Simulation summary

Crystal  System  Theory  Remark  Result
a-InGaZnO4 (cooling rate 270 K/ps)  nearest metal to an H on metal at an O vacancy holding two H (charge +2)  r2SCAN  such values missed their lab check; a learned potential made the glass; some sites include a lasting rearrangement of the glass  magnitude of the ⁷¹Ga quadrupole coupling constant C_Q, averaged over 5 sites where the metal is Ga 17.9 MHz; minimum magnitude of C_Q(⁷¹Ga) over 5 such Ga sites 9.9 MHz; maximum absolute ⁷¹Ga quadrupolar coupling constant C_Q among 5 sites where that atom is Ga 27.9 MHz; 1σ scatter in the magnitude of C_Q(⁷¹Ga) over 5 sites occupied by Ga 6.6 MHz
SiO2(101) (α-cristobalite, 4.9 single silanols/nm²)  band of the Si-O stretch of O bonded to Hf and Si (mixed with the Hf-O stretch of O bonded to Hf and Si; one mode per cell) at the reacting site after the step O-HfCl3* + H2O → O-HfCl2(OH)* + HCl (earlier: HfCl4 binds at O-H and loses Cl as HCl), supercell cross-section 1.6 nm²  PBEsol  not checked against measurements; the product may have lower forms; rough, from few k-points  IR band intensity per simulation cell (sum over both field directions parallel to the surface) 460 km/mol